Computed values

At the ωB97X-D3(BJ) level, the prereaction complex for gas-phase formation of W(CH3O)2Br3 and HBr from W(CH3O)Br4 and CH3OH by protonolysis (spin doublet) shows a W–Br distance (bond broken in the reaction) of 2.50 Å, a W-Br Mayer bond order (bond broken by the reaction) of 0.92, a H–O distance (bond broken in the reaction) of 0.97 Å, a H-O Mayer bond order (bond broken by the reaction) of 0.91, a separation of the tungsten and oxygen atoms between which the reaction forms a bond of 2.21 Å and a W-O Mayer bond order (bond formed by the reaction) of 0.43.